Calculated properties

With r2SCAN+rVV10, we obtain for ZrO$_2$ (Pca2₁) (film constrained in plane to the (101) net of the polar phase, biaxially strained by +2%, in its own energetically favored orientation) an effective coordination number of Zr of 6.7, a mean bond length of Zr of 2.156 Å, an effective coordination number of O of 3.4 and a mean bond length of O of 2.156 Å.